We ran HSE06 on r²SCAN geometries on the metal atom (of those within 4 Å) whose 1s level changes most at interstitial H (charge +1) in InGaZnO4 in a low-density amorphous state at 5.24 g/cm³ (remark: such values missed their lab check; a learned potential made the glass; some sites aren't minima in HSE06; some sites include a lasting rearrangement of the glass) and found that its absolute ⁷¹Ga C_Q (mean of 13 sites where that metal is Ga) is 16.4 MHz, its magnitude of the weakest ⁷¹Ga NMR quadrupolar coupling C_Q among 13 such Ga sites is 7.4 MHz, its maximum absolute ⁷¹Ga quadrupolar coupling constant C_Q among 13 sites where that atom is Ga is 29.3 MHz and its 1σ scatter in the magnitude of C_Q(⁷¹Ga) over 13 sites occupied by Ga is 6.1 MHz.